Calculated properties

## FeTiTaO₆ [P4₂nm]
r2SCAN+U results
vib. free energy (50 K): 69 meV/atom
vib. free energy (100 K): 68 meV/atom
vib. free energy (200 K): 60 meV/atom
vib. free energy (298 K): 45 meV/atom
vib. free energy (600 K): -37 meV/atom
vib. free energy (1000 K): -201 meV/atom

## ZnGaAlTeSe3 [P1], at 600 K
r2SCAN+rVV10 results
percentage ratio of third-order to harmonic forces under classical thermal sampling: 25
4ph percentage of the scattering rate of heat-carrying modes: 14
percent of lattice heat conduction due to interband phonon tunneling: 2